Computed values

Compound  Space group  Functional  Remark  Result
Ba2Mg3MnSb4  P3m1  r2SCAN+rVV10  -  volume 31.6 Å³ per atom
LiCaAl$_3$N$_4$  I4$_1$/a  r2SCAN with independent particles and HSE06's gap, where absorption reaches 1 per μm  by direct transitions alone, 0.47 eV above the indirect gap  photon energy at which absorption reaches 1 per μm 4.74 eV
KBa4Sb3O  I4/mcm  r2SCAN+rVV10  -  net magnetic moment 0.00 μB per atom
Hf5Si3  P63/mcm  DFT-r2SCAN  -  net magnetic moment 0.00 μB per atom